We ran r²SCAN+rVV10 on a neutral Sb atom on N's site in H-terminated GaN(0001) (H coverage of 3/4 monolayer, surface supercell of 1.05 nm²) (remark: includes a rearrangement of the surface) and found that its Bader atomic charge of Sb in layer 2 is -0.12 e and its Sb Bader charge (4th atomic layer) is -0.78 e.